Relaxed structures from a DFT study of these cases, among others:
- the reaction ZrBr* + F* + HBr(g) → ZrBr2* + HF(g) at the added Zr atom (originally bonded to 6 F) on β-ZrF4(100) with one added ZrF4 unit
- the reaction ZrBr2* + 2 F* → ZrF2Br2(g) at the added Zr atom (originally bonded to 6 F) on β-ZrF4(100) with one added ZrF4 unit
- the reaction Zr* + 4 F* → ZrF4(g) at the added Zr atom (originally bonded to 6 F) on β-ZrF4(100) with one added ZrF4 unit
- the reaction Zr* + 4 F* + 2 HBr(g) → ZrF2Br2(g) + 2 HF(g) at the added Zr atom (originally bonded to 6 F) on β-ZrF4(100) with one added ZrF4 unit
- the etch reaction ZrF4(s) + 2 HBr(g) → ZrF2Br2(g) + 2 HF(g) of bulk ZrF4 (C2/c)
- the reaction ZrBr* + F* + SiBr4(g) → ZrBr2* + SiFBr3(g) at the added Zr atom (originally bonded to 6 F) on β-ZrF4(100) with one added ZrF4 unit
- the reaction Zr* + 4 F* + 2 SiBr4(g) → ZrF2Br2(g) + 2 SiFBr3(g) at the added Zr atom (originally bonded to 6 F) on β-ZrF4(100) with one added ZrF4 unit
- the added Zr atom (originally bonded to 6 F) carrying 1 Br (the surface has 1 F fewer) on β-ZrF4(100) with one added ZrF4 unit

They can include metastable forms and reference structures, such as a clean host or a free molecule. Learned potentials proposed many of the starting structures, and made any amorphous part.

A slab (Br2F130Zr33), relaxed in r2SCAN+rVV10 with the first 54 atoms held:
165
Lattice="12.5928 0 0 3.1541 12.1914 0 0 0 35" pbc="T T F"
F 8.293 0.229 6.013
F 3.203 1.425 6
F 3.574 6.325 6.014
F 11.076 7.521 6
F 10.513 4.226 6.604
F 6.764 6.041 6.618
F 5.794 10.322 6.604
F 14.638 12.137 6.617
F 1.495 4.386 6.896
F 9.369 10.482 6.896
F 5.878 0.895 7.079
F 13.751 6.991 7.079
F 4.005 3.724 7.285
F 11.879 9.819 7.285
Zr 4.113 1.719 7.613
Zr 2.83 5.574 7.57
Zr 11.987 7.815 7.613
Zr 10.704 11.67 7.57
F 10.845 2.102 8.087
F 6.126 8.197 8.088
F 8.74 5.354 8.188
F 4.021 11.45 8.188
F 11.486 5.972 8.32
F 6.767 12.068 8.32
F 4.787 5.819 8.4
F 12.66 11.915 8.4
Zr 11.532 0.152 8.48
Zr 10.416 4.125 8.471
Zr 6.812 6.248 8.48
Zr 5.697 10.221 8.471
F 7.436 0.999 9.049
F 2.662 2.151 9
F 2.717 7.094 9.049
F 10.536 8.247 9.001
F 0.376 1.393 9.327
F 5.309 2.244 9.284
F 8.855 3.015 9.265
F 12.305 3.808 9.312
F 6.688 4.335 9.289
F 8.249 7.488 9.327
F 13.182 8.34 9.285
F 4.135 9.111 9.265
F 7.586 9.904 9.312
F 14.561 10.431 9.289
F 2.225 4.56 9.396
F 10.1 10.656 9.396
F 10.72 0.757 10.428
Zr 7.088 2.545 10.386
Zr 1.327 2.974 10.4
F 10.132 5.055 10.414
F 6.001 6.853 10.428
Zr 2.369 8.641 10.386
Zr 9.201 9.069 10.4
F 5.413 11.15 10.414
F 14.054 7.054 11.427
F 11.027 9.436 11.403
F 6.187 0.982 11.455
F 1.844 1.196 11.456
F 8.64 1.622 11.486
F 3.1 3.364 11.492
F 8.04 4.023 11.467
F 9.711 7.303 11.457
F 3.922 7.736 11.508
F 7.548 8.557 11.55
F 3.323 10.138 11.475
F 8.675 10.733 11.541
F 12.289 2.455 11.566
F 5.621 3.497 11.556
F 13.41 4.635 11.557
F 13.519 9.577 11.574
F 12.232 0.097 12.347
Zr 9.381 5.384 12.332
F 7.49 6.166 12.292
Zr 10.609 1.466 12.366
F 10.303 3.483 12.368
Zr 5.89 7.558 12.367
F 5.585 9.596 12.419
Zr 4.673 11.488 12.351
F 5.089 5.703 12.819
F 11.389 5.684 12.773
F 6.68 11.815 12.769
F 13.008 11.78 12.779
F 10.6 11.348 12.968
Zr 12.144 9.925 13.117
F 4.629 1.796 13.204
Zr 4.302 3.809 13.177
F 2.685 5.184 13.213
Zr 13.393 5.993 13.172
F 12.44 7.894 13.191
Zr 8.699 12.095 13.173
F 2.217 7.455 13.826
F 10.409 9.035 13.821
F 9.351 6.716 13.95
F 1.499 0.611 13.993
F 9.293 1.799 13.975
F 2.615 2.802 13.972
F 13.052 4.025 14.04
F 8.658 4.325 14.012
F 7.142 7.876 14.017
F 4.638 7.952 14.045
F 8.349 10.214 14.027
F 6.917 1.227 14.063
F 11.801 1.837 14.088
F 6.265 3.631 14.056
F 13.976 9.766 14.148
F 3.873 10.408 14.069
Zr 0.978 2.309 15.134
F 4.181 4.439 15.132
F 12.871 6.258 15.109
Zr 8.885 8.403 15.084
Zr 3.046 8.798 15.106
F 11.848 10.849 15.069
F 4.918 0.225 15.168
Zr 7.854 2.756 15.154
F 10.752 7.658 15.794
F 9.628 3.143 16.135
F 3.521 6.911 16.067
F 7.238 9.19 16.096
F 2.677 1.428 16.21
F 1.921 3.806 16.241
F 14.03 8.202 16.22
F 0.228 0.689 16.253
F 8.275 0.925 16.252
F 6.131 2.302 16.322
F 9.7 9.966 16.253
F 7.502 4.39 16.432
F 15.036 10.43 16.415
F 12.166 3.072 16.495
F 8.353 6.962 16.47
F 4.609 9.157 16.484
Zr 11.182 11.182 17.008
Zr 4.551 1.195 17.068
Zr 3.352 5.112 17.052
F 5.43 5.484 17.142
Zr 12.369 7.236 17.123
F 12.149 9.41 17.079
F 6.856 11.482 17.23
F 11.456 5.415 17.276
F 14.069 5.922 17.354
F 6.301 0.002 17.491
F 4.063 3.176 17.474
F 13.074 11.761 17.666
Zr 6.113 9.691 17.841
Zr 15.164 11.81 17.898
Zr 10.713 3.5 17.987
Zr 7.315 5.813 17.982
F 6.236 7.616 17.991
F 4.505 11.202 18.021
F 10.567 7.746 18.224
F 9.187 4.946 18.253
F 8.086 9.506 18.444
F 11.729 1.517 18.455
F 9.307 2.367 18.628
F 13.054 7.688 18.823
F 4.386 1.083 18.938
F 3.504 5.376 18.905
F 10.661 10.348 18.869
F 6.695 4.798 19.427
F 8.291 7.119 19.402
F 11.633 3.982 19.56
F 14.928 10.959 19.552
F 5.655 9.557 19.658
Zr 9.579 8.713 19.78
Br 11.014 7.521 21.409
Br 8.514 10.228 21.46

A slab (Br2F130Zr33), relaxed in r2SCAN+rVV10 with the first 54 atoms held:
165
Lattice="12.5928 0 0 3.1541 12.1914 0 0 0 35" pbc="T T F"
F 8.293 0.229 6.013
F 3.203 1.425 6
F 3.574 6.325 6.014
F 11.076 7.521 6
F 10.513 4.226 6.604
F 6.764 6.041 6.618
F 5.794 10.322 6.604
F 14.638 12.137 6.617
F 1.495 4.386 6.896
F 9.369 10.482 6.896
F 5.878 0.895 7.079
F 13.751 6.991 7.079
F 4.005 3.724 7.285
F 11.879 9.819 7.285
Zr 4.113 1.719 7.613
Zr 2.83 5.574 7.57
Zr 11.987 7.815 7.613
Zr 10.704 11.67 7.57
F 10.845 2.102 8.087
F 6.126 8.197 8.088
F 8.74 5.354 8.188
F 4.021 11.45 8.188
F 11.486 5.972 8.32
F 6.767 12.068 8.32
F 4.787 5.819 8.4
F 12.66 11.915 8.4
Zr 11.532 0.152 8.48
Zr 10.416 4.125 8.471
Zr 6.812 6.248 8.48
Zr 5.697 10.221 8.471
F 7.436 0.999 9.049
F 2.662 2.151 9
F 2.717 7.094 9.049
F 10.536 8.247 9.001
F 0.376 1.393 9.327
F 5.309 2.244 9.284
F 8.855 3.015 9.265
F 12.305 3.808 9.312
F 6.688 4.335 9.289
F 8.249 7.488 9.327
F 13.182 8.34 9.285
F 4.135 9.111 9.265
F 7.586 9.904 9.312
F 14.561 10.431 9.289
F 2.225 4.56 9.396
F 10.1 10.656 9.396
F 10.72 0.757 10.428
Zr 7.088 2.545 10.386
Zr 1.327 2.974 10.4
F 10.132 5.055 10.414
F 6.001 6.853 10.428
Zr 2.369 8.641 10.386
Zr 9.201 9.069 10.4
F 5.413 11.15 10.414
F 14.054 7.054 11.426
F 11.028 9.435 11.402
F 6.186 0.982 11.455
F 1.844 1.196 11.456
F 8.64 1.622 11.487
F 3.1 3.365 11.492
F 8.04 4.023 11.467
F 9.711 7.303 11.457
F 3.922 7.736 11.509
F 7.548 8.557 11.55
F 3.324 10.138 11.475
F 8.675 10.733 11.541
F 12.29 2.455 11.566
F 5.621 3.497 11.556
F 13.41 4.635 11.557
F 13.52 9.576 11.575
F 12.232 0.097 12.347
Zr 9.381 5.383 12.332
F 7.49 6.166 12.292
Zr 10.61 1.466 12.366
F 10.303 3.482 12.368
Zr 5.89 7.558 12.367
F 5.585 9.597 12.419
Zr 4.673 11.488 12.351
F 5.089 5.702 12.82
F 11.389 5.684 12.774
F 6.681 11.816 12.768
F 13.008 11.78 12.778
F 10.6 11.348 12.967
Zr 12.144 9.925 13.118
F 4.629 1.796 13.206
Zr 4.302 3.809 13.177
F 2.685 5.184 13.212
Zr 13.393 5.993 13.171
F 12.439 7.894 13.192
Zr 8.699 12.095 13.173
F 2.217 7.456 13.825
F 10.407 9.035 13.819
F 9.351 6.716 13.949
F 1.499 0.61 13.993
F 9.293 1.798 13.975
F 2.613 2.802 13.97
F 13.051 4.026 14.04
F 8.658 4.324 14.012
F 7.143 7.877 14.018
F 4.638 7.952 14.045
F 8.349 10.215 14.028
F 6.918 1.227 14.063
F 11.802 1.837 14.088
F 6.265 3.631 14.057
F 13.975 9.766 14.15
F 3.872 10.407 14.068
Zr 0.978 2.31 15.134
F 4.18 4.438 15.131
F 12.874 6.258 15.111
Zr 8.885 8.403 15.083
Zr 3.046 8.798 15.106
F 11.846 10.848 15.068
F 4.919 0.225 15.168
Zr 7.854 2.755 15.154
F 10.755 7.657 15.79
F 9.627 3.14 16.136
F 3.521 6.91 16.064
F 7.239 9.19 16.098
F 2.679 1.43 16.209
F 1.921 3.807 16.241
F 14.033 8.202 16.222
F 0.23 0.689 16.254
F 8.275 0.923 16.253
F 6.133 2.302 16.324
F 9.701 9.964 16.254
F 7.503 4.39 16.431
F 15.036 10.43 16.416
F 12.166 3.073 16.493
F 8.354 6.962 16.468
F 4.61 9.157 16.483
Zr 11.182 11.18 17.009
Zr 4.551 1.195 17.068
Zr 3.353 5.112 17.051
F 5.431 5.484 17.137
Zr 12.369 7.236 17.121
F 12.151 9.409 17.075
F 6.855 11.482 17.23
F 11.456 5.416 17.275
F 14.07 5.922 17.356
F 6.301 0 17.492
F 4.063 3.176 17.474
F 13.075 11.759 17.668
Zr 6.113 9.691 17.841
Zr 15.164 11.811 17.897
Zr 10.713 3.501 17.989
Zr 7.314 5.813 17.98
F 6.234 7.617 17.989
F 4.505 11.201 18.021
F 10.563 7.75 18.217
F 9.188 4.948 18.252
F 8.085 9.508 18.447
F 11.727 1.518 18.452
F 9.307 2.371 18.632
F 13.048 7.688 18.824
F 4.387 1.083 18.939
F 3.509 5.379 18.904
F 10.665 10.346 18.869
F 6.696 4.794 19.423
F 8.286 7.119 19.4
F 11.637 3.982 19.56
F 14.933 10.969 19.557
F 5.658 9.558 19.66
Zr 9.579 8.708 19.778
Br 10.996 7.481 21.397
Br 8.532 10.226 21.466

A slab (Br2F130Zr33), relaxed in r2SCAN+rVV10 with the first 54 atoms held:
165
Lattice="12.5928 0 0 3.1541 12.1914 0 0 0 35" pbc="T T F"
F 8.293 0.229 6.013
F 3.203 1.425 6
F 3.574 6.325 6.014
F 11.076 7.521 6
F 10.513 4.226 6.604
F 6.764 6.041 6.618
F 5.794 10.322 6.604
F 14.638 12.137 6.617
F 1.495 4.386 6.896
F 9.369 10.482 6.896
F 5.878 0.895 7.079
F 13.751 6.991 7.079
F 4.005 3.724 7.285
F 11.879 9.819 7.285
Zr 4.113 1.719 7.613
Zr 2.83 5.574 7.57
Zr 11.987 7.815 7.613
Zr 10.704 11.67 7.57
F 10.845 2.102 8.087
F 6.126 8.197 8.088
F 8.74 5.354 8.188
F 4.021 11.45 8.188
F 11.486 5.972 8.32
F 6.767 12.068 8.32
F 4.787 5.819 8.4
F 12.66 11.915 8.4
Zr 11.532 0.152 8.48
Zr 10.416 4.125 8.471
Zr 6.812 6.248 8.48
Zr 5.697 10.221 8.471
F 7.436 0.999 9.049
F 2.662 2.151 9
F 2.717 7.094 9.049
F 10.536 8.247 9.001
F 0.376 1.393 9.327
F 5.309 2.244 9.284
F 8.855 3.015 9.265
F 12.305 3.808 9.312
F 6.688 4.335 9.289
F 8.249 7.488 9.327
F 13.182 8.34 9.285
F 4.135 9.111 9.265
F 7.586 9.904 9.312
F 14.561 10.431 9.289
F 2.225 4.56 9.396
F 10.1 10.656 9.396
F 10.72 0.757 10.428
Zr 7.088 2.545 10.386
Zr 1.327 2.974 10.4
F 10.132 5.055 10.414
F 6.001 6.853 10.428
Zr 2.369 8.641 10.386
Zr 9.201 9.069 10.4
F 5.413 11.15 10.414
F 1.838 1.185 11.438
F 14.03 7.041 11.419
F 9.699 7.291 11.448
F 6.222 0.961 11.456
F 8.649 1.646 11.484
F 3.071 3.339 11.518
F 5.618 3.497 11.543
F 8.028 4.052 11.469
F 13.38 4.649 11.524
F 3.899 7.736 11.507
F 7.537 8.559 11.511
F 11 9.437 11.451
F 3.301 10.158 11.476
F 12.292 2.45 11.568
F 13.501 9.527 11.582
F 8.684 10.72 11.576
Zr 4.671 11.499 12.338
F 12.22 0.098 12.398
Zr 10.605 1.46 12.377
F 10.303 3.486 12.382
Zr 9.38 5.387 12.354
F 7.485 6.187 12.371
Zr 5.901 7.565 12.355
F 5.549 9.584 12.363
F 5.081 5.702 12.754
F 11.402 5.688 12.79
F 6.666 11.776 12.772
F 12.972 11.764 12.75
F 4.602 1.79 13.113
F 2.685 5.163 13.139
Zr 13.412 5.979 13.125
F 10.581 11.32 13.089
Zr 4.325 3.817 13.177
Zr 12.128 9.909 13.17
Zr 8.678 12.09 13.193
F 12.474 7.882 13.294
F 2.236 7.397 13.833
F 9.377 6.728 13.946
F 10.381 8.958 13.873
F 1.529 0.689 13.961
F 6.864 1.244 14.047
F 9.28 1.767 13.966
F 13.11 4.015 13.998
F 8.653 4.304 14.034
F 4.643 7.904 14.024
F 7.143 8.081 13.969
F 14.125 9.808 14.041
F 11.808 1.889 14.089
F 2.723 2.835 14.126
F 6.239 3.635 14.07
F 8.358 10.256 14.13
F 3.979 10.441 14.081
Zr 3.08 8.819 15.028
F 4.755 0.293 15.141
Zr 0.994 2.331 15.146
F 4.184 4.626 15.085
F 12.907 6.183 15.142
F 11.947 10.592 15.114
Zr 7.844 2.721 15.167
Zr 8.834 8.395 15.172
F 7.871 6.682 15.932
F 10.721 7.536 15.917
F 13.866 8.283 16.033
F 0.185 0.653 16.146
F 9.672 3.059 16.128
F 8.198 0.893 16.196
F 3.426 7.048 16.162
F 9.78 9.922 16.233
F 2.576 1.485 16.349
F 6.074 2.275 16.273
F 1.901 4.002 16.258
F 4.794 9.164 16.306
F 7.345 9.229 16.34
F 12.233 3.047 16.523
F 7.518 4.243 16.512
F 2.65 10.207 16.507
Zr 12.416 7.195 16.949
F 13.322 11.722 16.855
Zr 3.423 5.17 17.041
F 5.445 5.619 17.034
Zr 4.531 1.196 17.081
F 11.535 5.381 17.14
Zr 11.218 11.199 17.136
F 4.085 3.235 17.392
F 12.105 9.247 17.393
F 6.833 11.485 17.369
F 9.379 12.163 17.408
F 14.079 6.193 17.574
F 9.005 7.786 17.711
Zr 15.091 11.824 17.781
Zr 7.399 5.893 17.865
Zr 5.938 9.715 17.89
Zr 10.702 3.52 17.955
F 4.473 11.327 18.004
F 9.305 5.118 18.117
F 6.32 7.661 18.061
F 11.562 1.502 18.392
F 9.235 2.602 18.729
F 10.143 10.057 18.76
F 11.811 11.888 18.79
F 3.546 5.379 18.904
F 4.418 1.191 18.961
F 6.698 4.667 19.105
F 7.578 9.638 19.203
F 4.864 9.274 19.383
F 14.653 10.89 19.354
F 11.751 3.977 19.464
Br 11.659 7.248 19.611
Zr 9.267 8.511 19.641
F 8.103 6.84 19.744
Br 9.355 8.978 22.075

A slab (Br2F130Zr33), relaxed in r2SCAN+rVV10 with the first 54 atoms held:
165
Lattice="12.5928 0 0 3.1541 12.1914 0 0 0 35" pbc="T T F"
F 8.293 0.229 6.013
F 3.203 1.425 6
F 3.574 6.325 6.014
F 11.076 7.521 6
F 10.513 4.226 6.604
F 6.764 6.041 6.618
F 5.794 10.322 6.604
F 14.638 12.137 6.617
F 1.495 4.386 6.896
F 9.369 10.482 6.896
F 5.878 0.895 7.079
F 13.751 6.991 7.079
F 4.005 3.724 7.285
F 11.879 9.819 7.285
Zr 4.113 1.719 7.613
Zr 2.83 5.574 7.57
Zr 11.987 7.815 7.613
Zr 10.704 11.67 7.57
F 10.845 2.102 8.087
F 6.126 8.197 8.088
F 8.74 5.354 8.188
F 4.021 11.45 8.188
F 11.486 5.972 8.32
F 6.767 12.068 8.32
F 4.787 5.819 8.4
F 12.66 11.915 8.4
Zr 11.532 0.152 8.48
Zr 10.416 4.125 8.471
Zr 6.812 6.248 8.48
Zr 5.697 10.221 8.471
F 7.436 0.999 9.049
F 2.662 2.151 9
F 2.717 7.094 9.049
F 10.536 8.247 9.001
F 0.376 1.393 9.327
F 5.309 2.244 9.284
F 8.855 3.015 9.265
F 12.305 3.808 9.312
F 6.688 4.335 9.289
F 8.249 7.488 9.327
F 13.182 8.34 9.285
F 4.135 9.111 9.265
F 7.586 9.904 9.312
F 14.561 10.431 9.289
F 2.225 4.56 9.396
F 10.1 10.656 9.396
F 10.72 0.757 10.428
Zr 7.088 2.545 10.386
Zr 1.327 2.974 10.4
F 10.132 5.055 10.414
F 6.001 6.853 10.428
Zr 2.369 8.641 10.386
Zr 9.201 9.069 10.4
F 5.413 11.15 10.414
F 14.098 7.037 11.432
F 9.704 7.287 11.421
F 6.198 0.979 11.471
F 1.836 1.191 11.46
F 8.638 1.637 11.483
F 3.104 3.349 11.481
F 5.611 3.486 11.542
F 8.024 4.049 11.467
F 3.928 7.752 11.511
F 7.55 8.561 11.539
F 10.967 9.418 11.49
F 13.5 9.589 11.542
F 3.309 10.152 11.479
F 8.665 10.754 11.525
F 12.284 2.454 11.558
F 13.417 4.619 11.588
Zr 9.386 5.393 12.331
F 12.219 0.099 12.383
Zr 10.609 1.47 12.361
F 10.289 3.484 12.361
F 7.495 6.191 12.36
Zr 5.893 7.564 12.37
F 5.571 9.596 12.399
Zr 4.668 11.487 12.354
F 12.98 11.787 12.737
F 5.084 5.698 12.792
F 11.399 5.666 12.754
F 6.675 11.793 12.797
F 10.58 11.275 13.05
F 12.473 7.887 13.077
Zr 12.178 9.92 13.146
F 4.628 1.789 13.231
Zr 4.301 3.804 13.16
F 2.686 5.18 13.198
Zr 13.389 6.004 13.194
Zr 8.698 12.073 13.175
F 9.439 6.808 13.891
F 2.21 7.413 13.893
F 1.488 0.616 13.996
F 6.929 1.205 14.039
F 9.304 1.8 13.967
F 2.592 2.807 13.958
F 6.288 3.644 14.011
F 8.672 4.37 14.031
F 4.627 7.933 14.043
F 7.108 8.002 14.013
F 8.415 10.122 13.985
F 11.816 1.901 14.073
F 13.072 4.11 14.136
F 10.635 8.98 14.132
F 14.038 9.757 14.102
F 3.911 10.406 14.084
F 4.897 0.138 15.149
Zr 0.977 2.31 15.145
Zr 7.849 2.759 15.13
F 4.186 4.444 15.107
F 12.674 6.406 15.11
Zr 8.87 8.371 15.131
Zr 3.082 8.8 15.128
F 12.002 10.938 15.073
F 7.975 6.677 15.973
F 9.648 3.181 16.096
F 3.54 6.961 16.121
F 0.189 0.698 16.244
F 2.666 1.381 16.204
F 6.044 2.258 16.175
F 14.018 8.235 16.169
F 9.689 10.093 16.161
F 8.288 0.988 16.254
F 1.969 3.75 16.273
F 10.424 7.581 16.262
F 7.426 9.094 16.422
F 15.083 10.41 16.438
F 12.182 3.099 16.514
F 7.442 4.219 16.526
F 4.704 9.198 16.482
Zr 11.177 11.222 16.944
Zr 4.537 1.165 17.047
Zr 3.389 5.101 17.032
F 12.053 9.352 17.021
F 5.433 5.546 17.055
F 14.08 5.893 17.232
Zr 12.441 7.258 17.193
F 6.884 11.419 17.252
F 11.531 5.446 17.422
F 6.315 0.087 17.46
F 4.108 3.169 17.463
F 13.08 11.713 17.656
Zr 7.342 5.868 17.841
Zr 15.157 11.816 17.909
Zr 10.694 3.501 17.981
Zr 6.066 9.697 17.99
F 4.519 11.258 18.021
F 9.182 4.946 18.204
F 6.171 7.639 18.154
F 8.621 7.431 18.31
F 11.717 1.52 18.45
F 9.288 2.345 18.574
F 13.462 7.806 18.689
F 10.538 10.386 18.683
F 4.351 1.064 18.921
F 3.495 5.366 18.884
F 11.025 7.668 18.875
F 7.928 9.776 19.061
F 6.718 5 19.385
F 11.537 3.926 19.615
F 14.953 10.997 19.58
F 5.371 9.572 19.728
Zr 9.573 8.718 19.774
Br 8.325 7.226 21.344
Br 10.795 9.82 21.651
